Relaxed structures from a DFT study of a free-standing (100) film of 8 cation layers cut from tetragonal (P42/nmc) Hf0.5Zr0.5O2; indexed on a 3.6 × 3.6 × 5.2 Å cell, Hf and Zr in alternate planes, with 1 HF taken up on each face per 37 Å² cell

They can include metastable forms, forms that only their symmetry keeps from distorting, and reference structures, such as a clean host or a free molecule. Many lattices were held, and may come from another functional. Learned potentials proposed many of the starting structures, and made any amorphous part.

A film (2 F, 2 H, 8 Hf, 32 O and 8 Zr atoms), relaxed in r2SCAN+rVV10:
52
Lattice="5.1805 0 0 0 7.1601 0 0 0 30.1" pbc="T T F"
F 2.653 6.888 7.023
H 4.275 5.185 7.777
O 3.98 4.83 8.621
O 1.006 1.868 8.654
Hf 2.183 0.2 8.84
O 3.495 1.852 8.793
O 1.346 5.416 8.954
Zr 2.228 3.543 9.055
Hf 4.812 1.799 10.303
O 3.497 7.003 10.397
Zr 5.04 5.399 10.506
O 0.868 0.149 10.596
O 0.84 3.477 10.631
O 3.451 3.618 10.668
O 1.415 5.373 12.241
O 4.134 1.661 12.265
Zr 2.523 0.01 12.389
O 4.018 5.421 12.391
Hf 2.475 3.631 12.49
O 1.597 1.821 12.577
Zr 5.165 1.781 14.061
O 3.622 3.548 14.141
Hf 5.114 5.386 14.117
O 1.02 7.103 14.099
O 3.616 0.033 14.181
O 1.016 3.654 14.186
O 1.564 1.728 15.914
O 4.145 5.349 15.919
O 4.138 1.834 15.959
Zr 2.596 3.6 16.039
O 1.561 5.439 16.002
Hf 2.646 7.156 15.984
O 0.984 3.561 17.523
Hf 0.104 1.751 17.61
Zr 0.058 5.371 17.712
O 3.742 7.121 17.71
O 3.627 3.721 17.836
O 1.165 0.009 17.859
O 4.308 1.764 19.432
O 1.739 1.905 19.469
O 1.71 5.233 19.503
Zr 2.719 7.144 19.595
O 4.262 5.54 19.704
Hf 2.947 3.584 19.797
Zr 0.35 1.84 21.045
O 1.233 7.127 21.147
O 4.264 3.531 21.307
Hf 0.395 5.183 21.26
O 1.573 3.515 21.447
O 3.779 0.552 21.479
H 3.482 0.199 22.324
F 5.104 5.654 23.077

A film (2 F, 2 H, 8 Hf, 32 O and 8 Zr atoms), relaxed in r2SCAN+rVV10:
52
Lattice="5.1805 0 0 0 7.1601 0 0 0 30.1" pbc="T T F"
F 2.492 3.777 6.983
H 4.382 5.659 7.823
O 3.915 5.81 8.65
O 1.025 1.659 8.705
O 3.511 1.704 8.828
Zr 2.181 3.381 8.85
O 1.319 5.358 8.978
Hf 2.243 0.024 9.12
Hf 4.821 1.766 10.345
O 3.469 3.719 10.478
Zr 5.037 5.327 10.548
O 0.835 3.434 10.582
O 0.861 0.088 10.696
O 3.467 7.098 10.702
O 4.133 1.902 12.31
O 1.431 5.309 12.292
Hf 2.572 3.575 12.443
O 4.035 5.318 12.44
Zr 2.455 7.123 12.529
O 1.592 1.806 12.608
Zr 5.167 1.811 14.108
O 0.964 7.09 14.144
O 3.601 0.046 14.216
O 1.046 3.625 14.244
O 3.615 3.555 14.209
Hf 5.126 5.324 14.165
O 1.582 1.709 15.969
O 4.155 1.827 16.014
O 1.574 5.432 16.045
O 4.159 5.361 15.969
Zr 2.602 3.589 16.081
Hf 2.671 7.143 16.056
O 0.988 3.551 17.571
Hf 0.128 1.732 17.66
Zr 0.071 5.359 17.761
O 3.771 7.119 17.77
O 3.631 3.735 17.885
O 1.196 7.154 17.908
O 4.329 1.767 19.48
O 1.759 1.898 19.518
O 1.727 5.227 19.558
Zr 2.737 7.136 19.654
Hf 2.967 3.578 19.846
O 4.28 5.537 19.76
Zr 0.37 1.836 21.094
O 1.249 7.12 21.2
Hf 0.412 5.175 21.312
O 4.283 3.525 21.359
O 3.793 0.561 21.53
O 1.592 3.509 21.5
H 3.526 0.182 22.374
F 5.087 5.664 23.117

A film (2 F, 2 H, 8 Hf, 32 O and 8 Zr atoms), relaxed in r2SCAN+rVV10:
52
Lattice="5.1805 0 0 0 7.1601 0 0 0 30.2" pbc="T T F"
F 2.437 3.778 6.978
H 4.329 5.661 7.814
O 3.866 5.811 8.643
O 0.978 1.663 8.701
O 3.465 1.708 8.826
Zr 2.135 3.384 8.847
O 1.272 5.365 8.97
Hf 2.196 0.03 9.118
Hf 4.776 1.772 10.343
O 3.421 3.722 10.476
Zr 4.991 5.331 10.531
O 0.786 3.442 10.574
O 0.814 0.091 10.692
O 3.422 7.103 10.698
O 4.104 1.907 12.312
O 1.389 5.315 12.294
O 3.994 5.32 12.428
Hf 2.54 3.58 12.451
Zr 2.424 7.123 12.532
O 1.568 1.808 12.6
Zr 5.154 1.82 14.107
Hf 5.097 5.332 14.135
O 3.58 0.029 14.211
O 1.028 3.638 14.231
O 3.599 3.565 14.208
O 0.942 7.095 14.152
O 1.556 1.739 15.967
O 4.165 1.812 15.991
O 4.184 5.349 15.986
O 1.642 5.443 16.046
Hf 2.667 0.046 16.063
Zr 2.61 3.558 16.091
O 1.015 3.57 17.599
Hf 0.044 1.797 17.747
Zr 0.159 5.415 17.666
O 3.77 0.057 17.77
O 1.195 0.062 17.904
O 3.661 3.471 17.886
O 1.771 5.287 19.507
O 4.343 5.435 19.501
O 1.8 1.935 19.625
Zr 2.775 0.046 19.668
O 4.345 1.655 19.722
Hf 2.989 3.606 19.855
Hf 0.389 5.346 21.081
O 1.314 0.012 21.229
Zr 0.45 1.992 21.352
O 4.3 3.669 21.373
O 1.607 3.714 21.496
O 3.901 6.73 21.556
H 3.432 6.874 22.383
F 0.154 1.601 23.222

A film (2 F, 2 H, 8 Hf, 32 O and 8 Zr atoms), relaxed in r2SCAN+rVV10:
52
Lattice="5.1805 0 0 0 7.1601 0 0 0 30.7" pbc="T T F"
H 3.341 4.917 6.982
F 3.03 6.725 7.203
O 3.358 4.076 7.457
O 1.242 1.636 8.733
Hf 2.489 0.019 9
Zr 2.478 3.344 9.005
O 3.719 1.698 9.054
O 1.507 5.309 9.186
Hf 5.15 1.649 10.423
O 3.991 6.716 10.36
O 3.89 3.735 10.646
O 1.246 3.233 10.828
Zr 0.295 5.258 10.848
O 1.363 0.155 10.91
O 1.814 5.21 12.241
O 4.234 1.547 12.267
Hf 2.854 3.493 12.488
Zr 2.786 7.074 12.543
O 4.318 5.517 12.682
O 1.812 1.814 12.973
O 4.108 3.411 14.12
Zr 0.199 1.781 14.22
O 1.421 6.843 14.164
O 3.994 0.153 14.513
O 1.419 3.796 14.508
Hf 0.004 5.313 14.542
Hf 2.571 0.052 16.009
O 1.165 1.575 16.04
O 3.767 5.203 16.048
Zr 2.37 3.58 16.333
O 3.661 1.959 16.413
O 1.159 5.678 16.392
O 0.76 3.548 17.583
O 3.444 7.027 17.866
Zr 4.97 5.448 18.013
Hf 4.884 1.871 18.067
O 0.763 0.16 18.305
O 3.525 3.784 18.285
O 1.222 5.227 19.639
Zr 2.273 0.096 19.696
O 1.339 2.145 19.725
O 3.882 1.601 19.939
Hf 2.612 3.738 20.129
O 3.767 5.774 20.141
O 1.054 0.084 21.355
Zr 0.147 2.053 21.541
O 4.029 3.64 21.515
Hf 0.045 5.368 21.572
O 1.332 3.728 21.815
O 4.477 5.983 23.221
F 4.82 1.523 23.333
H 4.525 6.806 23.718

A film (2 F, 2 H, 8 Hf, 32 O and 8 Zr atoms), relaxed in r2SCAN+rVV10:
52
Lattice="5.1805 0 0 0 7.1601 0 0 0 30.6" pbc="T T F"
H 3.341 4.924 7.009
F 3.03 6.73 7.233
O 3.357 4.082 7.483
O 1.24 1.643 8.758
Hf 2.486 0.026 9.027
Zr 2.476 3.351 9.031
O 3.716 1.704 9.082
O 1.504 5.316 9.211
Hf 5.149 1.657 10.449
O 3.986 6.722 10.39
O 3.887 3.743 10.672
O 1.359 0.16 10.935
O 1.244 3.241 10.852
Zr 0.292 5.264 10.872
O 4.236 1.553 12.293
O 1.807 5.217 12.27
Hf 2.855 3.502 12.518
Zr 2.786 7.081 12.567
O 4.311 5.519 12.709
O 1.813 1.82 12.994
O 4.112 3.412 14.149
Zr 0.205 1.783 14.243
O 1.424 6.853 14.188
O 3.996 0.164 14.537
O 1.427 3.799 14.531
Hf 0.013 5.318 14.56
Hf 2.578 0.057 16.039
O 1.165 1.576 16.068
O 3.776 5.211 16.062
Zr 2.385 3.591 16.356
O 1.167 5.681 16.411
O 3.66 1.963 16.45
O 0.776 3.554 17.605
O 3.458 7.016 17.891
Zr 4.984 5.454 18.031
Hf 4.915 1.873 18.083
O 0.782 0.158 18.329
O 3.535 3.822 18.307
Zr 2.296 0.111 19.727
O 1.345 2.134 19.747
O 1.23 5.215 19.664
O 3.883 1.632 19.927
Hf 2.62 3.718 20.151
O 3.782 5.814 20.211
O 1.085 0.059 21.388
O 4.053 3.671 21.518
Zr 0.112 2.024 21.569
Hf 0.103 5.35 21.573
O 1.349 3.732 21.841
O 4.412 1.292 23.116
F 4.742 5.804 23.369
H 4.429 0.451 23.591
